DFT results

| Formula | System | Functional | Remark | Result |
|---|---|---|---|---|
| MoOCl3_ads + AlH2_ads → AlH2Cl_ads + MoOCl2_ads over Mo(110) | - | r²SCAN+rVV10//rev-vdW-DF2 | this method puts whole depositions too far uphill | reaction energy with each species adsorbed separately -0.09 eV |
| the reaction HCOO* → HCO* + O* on Ru(10-11) | - | rev-vdW-DF2 | not checked against measurements | reaction energy with each species adsorbed separately -0.68 eV |
| methylated amorphous SiO2 (a model of SiOCH), with 2.8 Si-CH3 and 1.4 OH per nm², carrying the product of O-H* + Ru(PhEt)(Et-chd) → O-Ru(PhEt)(Et-chd·H)* | reaction Ru(PhEt)(Et-chd·H)* + H2 → RuH(PhEt)* + Et-chd·H2, simulation cell cross-section 1.45 nm² | optB88-vdW//r²SCAN+rVV10 | not checked against measurements; one patch of a glass that a learned potential made; the slab may have a lower form | reaction energy to the adsorbed products, relative to the separated reactants -0.97 eV; ΔEr for non-interacting reactants going to non-interacting products 0.51 eV; byproduct desorption energy, E_des 1.48 eV |
| W(110) with 5.3 Cl/nm² on the terrace | etch step *WOCl + *Cl → WOCl2(g) (the W is an adatom, and takes Cl from the terrace), 1.13 nm^2 surface supercell | rev-vdW-DF2//r²SCAN+rVV10 | not checked against measurements | E_rxn to the adsorbed product state 0.71 eV; reaction energy, final state the adsorbed product in its most stable form found 0.26 eV |